{"compound": "Ag", "method": "PBEsol", "density of states within about 0.2 eV of the Fermi level [states/eV per atom]": 0.262, "mean Fermi velocity [10⁵ m/s]": 14.22}
{"compound": "Zn2SnGeO6", "space_group": "R3", "method": "PBEsol+D3(BJ)", "remark": "doubtful", "hole mass (harmonic mean over directions) [m_e]": 2.566}
{"compound": "W2SSe3", "space_group": "P3m1", "system": "uniaxial [1-100] strain of -0.5%", "method": "PBE+D3(BJ)", "energy relative to the unstrained cell [meV/atom]": 0.441, "uniaxial stress, positive in tension [GPa]": -1.177}
{"compound": "ZnCu3S4", "space_group": "P4mm", "system": "using the CdCu3S4 cell parameters", "method": "LDA", "density of states within about 0.2 eV of the Fermi level [states/eV per atom]": 0.371}